According to PBE, the (100) surface of Zr3Ga2 (space group P4/mbm) (10.9 Å film) (remark: doubtful: it includes the strain energy of another functional's geometry) has a surface energy of 1.97 J/m².